First-principles data

At the DFT (r2SCAN) level, Cd substituting for Co in Co2ZrSi2 in I4/mmm (10% Cd) shows a N(E) within ~0.4 eV of E$_F$ of 0.563 states/eV per atom.

At the DFT-PBEsol level, gadolinium replacing lanthanum (site 1 of 2) in tetragonal CaLa$_5$S$_8$ in I$\bar{4}$, no. 82 (site fraction 1/10) shows a N(E) within ~0.4 eV of E$_F$ of 0.695 states/eV per atom, a spin polarisation in the vicinity of the Fermi level of -29.34 %, a net spin magnetization integrated over the cell of 6.613 Bohr magnetons and a largest single-site spin moment (m$_{max}$) of 6.812 Bohr magnetons.

At the hybrid DFT (HSE06) level, ScPt9Sn2 in P4/mmm shows a N(E) within ~0.4 eV of E$_F$ of 0.391 states/eV per atom.

According to r2SCAN+D3(BJ)-ATM, cadmium replacing gold (site 4 of 5) in tetragonal Mg$_3$Au$_{12}$In in P4/mmm, no. 123 (site fraction 1/24) has a N(E) within ~0.4 eV of E$_F$ of 0.309 states/eV per atom.

At the hybrid DFT (HSE06) level, a neutral Ti vacancy (4-fold site) in Ti6GeSi2 in P31m (54-atom cell) shows a N(E) within ~0.4 eV of E$_F$ of 0.483 states/eV per atom.

At the DFT (r2SCAN) level, a neutral iron monovacancy in tetragonal Fe$_2$IrCo$_5$ in I4/mmm, no. 139 (32-atom supercell) shows a N(E) within ~0.4 eV of E$_F$ of 0.694 states/eV per atom, a spin polarisation in the vicinity of the Fermi level of -64.96 %, a net spin magnetization integrated over the cell of 61.88 Bohr magnetons and a largest single-site spin moment (m$_{max}$) of 3.031 Bohr magnetons.

At the DFT (LDA) level, tetragonal LiCu$_4$Zn$_4$ in I4/mmm, no. 139 shows a N(E) within ~0.4 eV of E$_F$ of 0.268 states/eV per atom.

At the SOGGA level, monoclinic La$_4$SbTe$_2$Se in P2/m, no. 10 shows a N(E) within ~0.4 eV of E$_F$ of 0.577 states/eV per atom.

At the DFT-PBEsol level, cubic Ba$_2$DySbS$_6$ in Fm$\bar{3}$m, no. 225 shows a N(E) within ~0.4 eV of E$_F$ of 0.651 states/eV per atom, a spin polarisation in the vicinity of the Fermi level of -71.73 % and a largest single-site spin moment (m$_{max}$) of 4.719 Bohr magnetons.

According to DFT-PBEsol, monoclinic PdRh$_4$Pt$_3$Ag$_4$ in Cm, no. 8 has a N(E) within ~0.4 eV of E$_F$ of 1.226 states/eV per atom, a polycrystalline shear modulus in the Voigt-Reuss-Hill approximation of 77.04 GPa, an E$_{Hill}$ of 205.9 GPa, a maximum phonon frequency at Γ (simulation cell) of 232.2 cm-1, a RhPtAg–PdRhAg mixing energy (P2/m endmembers as reference) of -2.676 meV atom⁻¹ and a Poisson's ratio ν$_H$ in the Hill approximation of 0.337.

At the DFT-PBEsol level, cadmium replacing germanium in tetragonal PdNiGe in P4/nmm, no. 129 (site fraction 1/8) shows a N(E) within ~0.4 eV of E$_F$ of 0.279 states/eV per atom.

At the DFT-PBEsol level, manganese replacing molybdenum (site 2 of 3) in trigonal TiMo$_3$Ga$_2$C$_2$ in P3m1, no. 156 (site fraction 1/12) shows a N(E) within ~0.4 eV of E$_F$ of 0.488 states/eV per atom, a spin polarisation in the vicinity of the Fermi level of -1.69 %, a net spin magnetization integrated over the cell of 2.803 Bohr magnetons and a largest single-site spin moment (m$_{max}$) of 2.236 Bohr magnetons.

According to DFT (LDA), monoclinic In$_6$AlP$_3$As$_4$ in Cm, no. 8 has a N(E) within ~0.4 eV of E$_F$ of 0.463 states/eV per atom.

According to r2SCAN+D3(BJ), La3Ir in Pnma has a N(E) within ~0.4 eV of E$_F$ of 1.089 states/eV per atom.

At the HSE12s level, trigonal Sn$_5$Ge$_7$ in P3, no. 143 shows a N(E) within ~0.4 eV of E$_F$ of 0.044 states/eV per atom.

At the DFT (LDA) level, MgNi2P2 in I4/mmm shows a N(E) within ~0.4 eV of E$_F$ of 0.433 states/eV per atom.

At the r2SCAN+rVV10 level, titanium replacing niobium (site 2 of 2) in hexagonal NbSe$_2$ in P6$_3$/mmc, no. 194 (8.33% Ti substitution) shows a N(E) within ~0.4 eV of E$_F$ of 0.456 states/eV per atom, a spin polarisation in the vicinity of the Fermi level of -3.13 %, a net spin magnetization integrated over the cell of 4.667 Bohr magnetons and a largest single-site spin moment (m$_{max}$) of 0.590 Bohr magnetons.

According to AM05, a neutral tin-on-platinum antisite (12-fold site) in tetragonal Pt$_5$AlSn in P4/mmm, no. 123 (28-atom supercell) has a N(E) within ~0.4 eV of E$_F$ of 0.269 states/eV per atom.

At the DFT-PBEsol level, monoclinic InAgCu$_6$Ni$_4$Sn$_4$ in C2/m, no. 12 shows a N(E) within ~0.4 eV of E$_F$ of 0.349 states/eV per atom.

At the DFT (r2SCAN) level, titanium replacing niobium (next to 3 C) in trigonal Nb$_4$Al$_2$CN in P$\bar{3}$m1, no. 164 (site fraction 1/16) shows a N(E) within ~0.4 eV of E$_F$ of 0.323 states/eV per atom.

According to hybrid DFT (HSE06), germanium replacing aluminum in cubic Nb$_6$PtAl in Pm$\bar{3}$, no. 200 (site fraction 1/4) has a N(E) within ~0.4 eV of E$_F$ of 0.917 states/eV per atom.

According to N12, lithium replacing zinc in rhombohedral Sc$_2$Rh$_4$ZnSn in R$\bar{3}$m, no. 166 (site fraction 1/4) has a N(E) within ~0.4 eV of E$_F$ of 0.260 states/eV per atom.

At the r2SCAN+SOC level, germanium replacing tungsten in tetragonal W$_2$B in I4/mcm, no. 140 (site fraction 1/16) shows a N(E) within ~0.4 eV of E$_F$ of 0.453 states/eV per atom.

According to MS-B86bl, cubic RuPdAs in F$\bar{4}$3m, no. 216 has a N(E) within ~0.4 eV of E$_F$ of 0.521 states/eV per atom.